polar o-ZrO<sub>2</sub> with 6.25% of the cations replaced by Zn and 3.12% of the O sites left vacant as compensation (stress-free, one quasi-random Zr30Zn2O62 cell) was studied in DFT (r2SCAN), where its tr(ε^S)/3 (static, relative) equals 27.2, its κ along the long axis a (static, fixed strain) equals 21.4, its static dielectric tensor component ε<sub>22</sub> at constant strain equals 27.4 and its ε<sub>c</sub> at fixed strain (static, polar axis) equals 32.9.

Within DFT-PBEsol, charge-compensated Sr-doped tetragonal Hf<sub>0.5</sub>Zr<sub>0.5</sub>O<sub>2</sub> (P42/nmc) with Sr on 3.12% of cation sites and vacancies on 1.56% of O sites (clamped to the polar phase's (111) plane at +2% biaxial strain, in its own lowest orientation, one quasi-random Zr16Hf15SrO63 cell) (remark: the same calculation in r2SCAN+rVV10 missed its lab check; the tetragonal cell is distorted, and is tetragonal only on average) is found to have a tr(ε^S)/3 (static, relative) of 44.4, a strain-clamped static relative permittivity normal to the film, c axis at about 55° to the normal of 37.6, a lowest principal clamped static permittivity ε^S of 22.5, a middle eigenvalue of the static dielectric tensor at fixed strain of 50.6 and a largest principal static dielectric constant at fixed strain of 60.2.

polar orthorhombic (Pca21) ZrO2 with Sc on 6.25% of the cation sites and Ta on 6.25% of the cation sites (stress-free, one quasi-random Zr28Sc2Ta2O64 cell) was studied in DFT-PBEsol, where its tr(ε^S)/3 (static, relative) equals 26.6, its κ along the long axis a (static, fixed strain) equals 22.9, its static dielectric tensor component ε<sub>22</sub> at constant strain equals 29.2 and its ε<sub>c</sub> at fixed strain (static, polar axis) equals 27.6.

ZrO<sub>2</sub> in the monoclinic P21/c structure, Y content 6.25% of cation sites, oxygen-vacancy content 1.56% compensating and 3.12% uncompensated, per oxygen site (stress-free, one quasi-random Zr30Y2O61 cell) was studied in hybrid DFT (HSE06) (remark: not checked against measurements), where its tr(ε^S)/3 (static, relative) equals 18.9, its tr(ε<sub>∞</sub>)/3 equals 4.76, its lowest principal clamped static permittivity ε^S equals 16.4, its middle eigenvalue of the static dielectric tensor at fixed strain equals 19.3 and its largest principal static dielectric constant at fixed strain equals 21.2.

cation–anion co-doped tetragonal ZrO<sub>2</sub> (P42/nmc) with Al on 12.5% of cation sites and F on 6.25% of anion sites (stress-free, one quasi-random Zr28Al4O60F4 cell) was studied in DFT (LDA) (remark: the same calculation in r2SCAN+rVV10 missed its lab check; the tetragonal cell is distorted, and is tetragonal only on average), where its tr(ε^S)/3 (static, relative) equals 35.3, its lowest principal clamped static permittivity ε^S equals 19.4, its middle eigenvalue of the static dielectric tensor at fixed strain equals 39.5 and its largest principal static dielectric constant at fixed strain equals 47.0.

Pca21-phase HfO<sub>2</sub> with silicon on 3.12% of its cation sites and charge-uncompensated vacancies on 1.56% of its O sites (stress-free, one quasi-random Hf31SiO63 cell) was studied in DFT-PBEsol (remark: not checked against measurements), where its tr(ε^S)/3 (static, relative) equals 22.7, its tr(ε<sub>∞</sub>)/3 equals 5.35, its κ along the long axis a (static, fixed strain) equals 20.0, its static dielectric tensor component ε<sub>22</sub> at constant strain equals 25.0 and its ε<sub>c</sub> at fixed strain (static, polar axis) equals 23.1.

Within DFT (LDA), polar o-Hf<sub>0.5</sub>Zr<sub>0.5</sub>O<sub>2</sub> with 6.25% of the cations replaced by La and 1.56% of the O sites left vacant as compensation ((001) film at -2% biaxial strain, one quasi-random Hf15Zr15La2O63 cell) (remark: not checked against measurements) is found to have a tr(ε^S)/3 (static, relative) of 23.0, a static relative permittivity ε<sub>r</sub> along the film normal at constant strain of 26.0, a tr(ε<sub>∞</sub>)/3 of 5.31, a κ along the long axis a (static, fixed strain) of 19.7, a static dielectric tensor component ε<sub>22</sub> at constant strain of 23.4 and an ε<sub>c</sub> at fixed strain (static, polar axis) of 26.0.

monoclinic (P21/c) HfO2 with N on 1.56% of the anion sites and F on 1.56% of the anion sites (stress-free, Hf32O62NF cell) was studied in r²SCAN+rVV10, where its tr(ε^S)/3 (static, relative) equals 17.2, its lowest principal clamped static permittivity ε^S equals 14.3, its middle eigenvalue of the static dielectric tensor at fixed strain equals 17.9 and its largest principal static dielectric constant at fixed strain equals 19.3.

HfO<sub>2</sub> in the monoclinic P21/c structure with 3.12% O-site vacancies, uncompensated (clamped to the polar phase's (111) plane at +2% biaxial strain, in its own lowest orientation, Hf32O62 cell) was studied in DFT (r2SCAN) (remark: not checked against measurements), where its tr(ε^S)/3 (static, relative) equals 19.0, its static ε^S<sub>33</sub> in the film frame, long axis at ~55° and twofold axis at ~55° to the film normal, normal within the obtuse monoclinic angle equals 19.7, its tr(ε<sub>∞</sub>)/3 equals 5.13, its lowest principal clamped static permittivity ε^S equals 15.7, its middle eigenvalue of the static dielectric tensor at fixed strain equals 20.4 and its largest principal static dielectric constant at fixed strain equals 20.8.

ZrO<sub>2</sub>:(La,W) in the polar Pca2₁ phase, on 6.25% and 3.12% of cation sites respectively (stress-free, one quasi-random Zr29La2WO64 cell) was studied in r²SCAN+rVV10, where its tr(ε^S)/3 (static, relative) equals 27.4, its κ along the long axis a (static, fixed strain) equals 22.8, its static dielectric tensor component ε<sub>22</sub> at constant strain equals 29.9 and its ε<sub>c</sub> at fixed strain (static, polar axis) equals 29.6.

Within DFT-PBEsol, TiO<sub>2</sub> in the rutile structure with Dy on 2 of the Ti sites and 1 O site left vacant in 8 formula units (lowest arrangement found, stress-free, space group Imm2, the ideal rutile cell's axes a ≤ b, single domain at 0 K and fixed strain) (remark: the same calculation in r2SCAN+rVV10 missed its lab check; undoped rutile TiO2 comes out much too soft) is found to have an average static dielectric constant of 36.1, a zero-frequency relative permittivity along a of 30.9, a static permittivity ε<sub>b</sub> of 30.9 and a static permittivity ε<sub>c</sub> of 46.6.

Within DFT (LDA), tetragonal ZrO<sub>2</sub>:Sn (P42/nmc, Sn at 6.25% of cations) (stress-free, one quasi-random Zr30Sn2O64 cell) (remark: the same calculation in r2SCAN+rVV10 missed its lab check) is found to have a tr(ε^S)/3 (static, relative) of 47.4, a lowest principal clamped static permittivity ε^S of 28.4, a middle eigenvalue of the static dielectric tensor at fixed strain of 55.1 and a largest principal static dielectric constant at fixed strain of 58.7.

monoclinic (P21/c) ZrO2 with Gd on 18.8% of the cation sites and compensating vacancies on 4.69% of the O sites (stress-free, one quasi-random Zr26Gd6O61 cell) was studied in DFT-PBEsol, where its tr(ε^S)/3 (static, relative) equals 19.9, its lowest principal clamped static permittivity ε^S equals 17.6, its middle eigenvalue of the static dielectric tensor at fixed strain equals 20.5 and its largest principal static dielectric constant at fixed strain equals 21.8.

polar o-ZrO<sub>2</sub> with 9.38% of the cations replaced by Be and 4.69% of the O sites left vacant as compensation (stress-free, one quasi-random Zr29Be3O61 cell) was studied in r²SCAN+rVV10 (remark: a more distorted form of the stress-free polar phase is lower), where its tr(ε^S)/3 (static, relative) equals 22.9, its κ along the long axis a (static, fixed strain) equals 20.8, its static dielectric tensor component ε<sub>22</sub> at constant strain equals 22.3 and its ε<sub>c</sub> at fixed strain (static, polar axis) equals 25.5.

Within r²SCAN+rVV10, polar o-HfO<sub>2</sub> with 6.25% of the cations replaced by Al and 1.56% of the O sites left vacant as compensation ((111) film at -2% biaxial strain, one quasi-random Hf30Al2O63 cell) (remark: not checked against measurements; the polar phase is strongly distorted) is found to have a tr(ε^S)/3 (static, relative) of 25.2, a static relative permittivity ε<sub>r</sub> along the film normal at constant strain of 23.7, a tr(ε<sub>∞</sub>)/3 of 4.61, a κ along the long axis a (static, fixed strain) of 18.3, a static dielectric tensor component ε<sub>22</sub> at constant strain of 27.6 and an ε<sub>c</sub> at fixed strain (static, polar axis) of 29.9.

monoclinic (P21/c) HfO2 with Gd on 12.5% of the cation sites and compensating vacancies on 3.12% of the O sites (stress-free, one quasi-random Hf28Gd4O62 cell) was studied in r²SCAN+rVV10, where its tr(ε^S)/3 (static, relative) equals 17.3, its lowest principal clamped static permittivity ε^S equals 14.9, its middle eigenvalue of the static dielectric tensor at fixed strain equals 17.8 and its largest principal static dielectric constant at fixed strain equals 19.2.